* amorphous InGaZnO4 generated with a cooling rate of 270 K/ps, O atom (bonded to 1 In, 1 Ga and 1 Zn; 3.92 Å from the defect) at an O vacancy (charge 0; the missing O was bonded to 2 In and 2 Zn; nearest metals Zn at 1.5 Å, Zn at 1.9 Å, In at 1.9 Å, In at 2.4 Å and Ga at 3.5 Å): LAK on r2SCAN geometries (remark: such values missed their lab check; a learned potential made the glass; the sign means little, as η is near 1) ¹⁷O C_Q -4.77 MHz